Calculated properties

PET-MAD-S 1.6 (machine-learned potential) gives a neutral N vacancy (site 1 of 3) in HfZr5N6 [P-6m2] (48-atom cell, from the pure elements) a formation energy E_f of 3.73 eV. r2SCAN gives the (11-20) facet of Mg2Pb3S3Se2 [R3m] (6.0 Å film) an ionization potential (IP) of 4.72 eV. SevenNet-l3i5 (machine-learned potential) gives P substituting for Te (7-fold site) in Sc7Si2Te2 [Imm2] (1 in 6) a substitution energy E_sub of -0.61 eV. HSE06 predicts that an I atom occupying a Te lattice site (site 2 of 4) in NbMo3Se4Te4 [P3m1] (6.25% I) has a mean density of states in a window of roughly ±0.4 eV centred on EF of 0.179 states/eV per atom. r2SCAN gives the (100) facet of ZrMoN [P4/nmm] (6.4 Å film) a work function Φ of 3.26 eV. r2SCAN gives the (001) facet of W2Cr [I4/mmm] (13.7 Å film) a work function Φ of 4.23 eV. MACE-MPA-0 (machine-learned potential) gives La2YScO6 [P21/c] an atomic volume of 14.5 Å³/atom. HSEsol predicts that the (101) facet of Zr2Ni2Sb [P4/mbm] (9.6 Å film) has a mean density of states in a window of roughly ±0.2 eV centred on EF of 0.437 states/eV per atom. r²SCAN+SOC gives LuScCF2 [C2/m] (remark: doubtful: it includes the strain energy of another functional's geometry) an enthalpy of formation of -2.71 eV atom⁻¹. r2SCAN predicts that a Li atom occupying a Mo lattice site in MoP2 (molybdenum diphosphide) [Cmc21] (1 in 12) has a cell length a of 3.146 Å, a b-axis lattice constant of 11.26 Å, a c of 5.018 Å, a ⟨d⟩ from the doped site to its 7 NNs of 2.532 Å and a volumetric strain based on volume per atom of 0.382 %. HSE06 predicts that a neutral Bi vacancy in Bi2InSe4Cl [C2/m] (24-atom cell) (remark: doubtful) has a computed widest DOS gap near the Fermi level EF of 0.822 eV. r²SCAN+rVV10 gives a neutral H interstitial in MgNiO3 [R-3] (40-atom cell) a cell spin magnetic moment of 1 Bohr magnetons and a largest local magnetic moment (spin contribution) of 0.847 Bohr magnetons.